Computed values

compound & case & method & remark & detachment energy of hydrogen as a free atom when the Fermi level lies at the valence band edge of amorphous InGaZnO$_{4}$ [eV] & dissociation energy for release of a free H atom, E$_{F}$ at midgap of a-InGaZnO$_{4}$ [eV] \\
\hline
defect complex of an oxygen vacancy and an added hydrogen atom near the a-SiO$_{2}$/a-InGaZnO$_{4}$ heterointerface (model 2) & 1.3 Å into the amorphous InGaZnO4 from interface 2 & HISS & one site in one model; a lower structure may be missing; the passivant doesn't stay bonded at the defect; its depth differs with its charge; not checked against measurements & 6.68 & 4.90 \\